First-principles data

At the optB88-vdW//rev-vdW-DF2 level, the reaction HMe-amd* → Me-amd* + H* on Si-terminated IrSi(011) (axes b < a < c) (HMe-amd: N,N'-dimethylacetamidine, Me-amd: N,N'-dimethylacetamidinate) (remark: the same calculation in rev-vdW-DF2 missed its lab check) shows an activation barrier from the adsorbed reactant of 0.75 eV and an energy of the transition state relative to the gas-phase reactant of -1.48 eV.
According to optB88-vdW//rev-vdW-DF2, the reaction Rh(C2H5)(CO)2* → Rh(C2H4)(CO)2* + H* on Al/Rh-terminated RhAl(110) (remark: the same calculation in rev-vdW-DF2 missed its lab check; the barrier may be too low, as DFT didn't follow the whole path) has an activation barrier from the adsorbed reactant of 0.47 eV.
At the DD-PBE0 level, O interstitial in amorphous In-Ga-Zn-O (In:Ga:Zn = 5:1:3) (site where the defect of charge 0 relaxes into a peroxide species, one O with Ga and In neighbors at 1.87 and 2.20 Å, its partner with Zn neighbors at 1.98 and 2.07 Å) (remark: a learned potential made the glass; not checked against measurements, and a related check on crystals missed; one site in one model) shows a transition level below conduction band (0/-2) of 0.84 eV and a transition level above valence band (0/-2) of 2.04 eV.
According to optB88-vdW//r2SCAN+rVV10, H2O adsorbed on a full inhibitor layer of (dimethylamino)trimethylsilane (bound by SiMe3(NMe2) + H* → SiC3H9* + C2H7N; 2.7 per nm²) on amorphous Al2O3 surface with an OH density of 7.2 nm⁻² (A = 1.11 nm² per cell) (remark: r2SCAN+rVV10 missed its lab check on layers' densities and losses; one patch of a glass that a learned potential made; the slab has a lower form) has a molecular adsorption energy (negative if bound) of -0.81 eV.
According to HSE06 on r2SCAN geometries, an In atom (neighbours O at 2.04, 2.05, 2.11, 2.20 and 2.36 Å; nearest metal Zn at 3.06 Å; 4.36 Å from the defect) at interstitial H (charge 0; as H on metal; nearest metals Zn at 1.8 Å, In at 2.1 Å, In at 2.7 Å, Ga at 3.2 Å and In at 3.5 Å) in amorphous phase of InGaZnO4 (270 K/ps quench) (remark: a learned potential made the glass; the structure isn't a minimum in HSE06; this form is never the stable one in HSE06) has a net s spin on the atom (in its PAW sphere) of -0.001 electrons, a net p spin on the atom (in its PAW sphere) of 0.000 electrons and a net d spin on the atom (in its PAW sphere) of 0.000 electrons.
At the HSE06 ΔSCF on r2SCAN geometries level, the (B_Si–H_i) defect complex in low quartz (SiO2) (charge 0, atom: O with 1 H at 0.97 Å and 1 Si at 1.63 Å, 1.0 Å from the defect) (remark: such values missed their lab check) shows a core-level O 1s binding-energy shift (relative to the perfect crystal) of 0.29 eV.
At the scalar-relativistic MP2 level, a pair of neutral Na and Mn atoms in vacuum (lowest potential curve found, separated-atom asymptote set to zero) (remark: not checked against measurements) shows an interaction energy (0.15 Å apart) of 9540.1 eV, an interaction energy (0.2 Å apart) of 5429.5 eV, an interaction energy (0.25 Å apart) of 3404.9 eV, an interaction energy (0.3 Å apart) of 2305.6 eV, an interaction energy (0.35 Å apart) of 1597.0 eV and an interaction energy (0.4 Å apart) of 1101.3 eV.
According to r2SCAN-D4/SMD//B3LYP-D4, the reaction of H3PO4 with Sb(OH)2(OSb(OH)2) in aqueous solution to form P(O)(OH)2(OSb(OH)2) and Sb(OH)3 (un-ionized molecules at 1 M in pure water, without explicit solvation) (remark: checked against only a few measurements) has a Gibbs energy of reaction at 25 °C of -27.1 kJ/mol.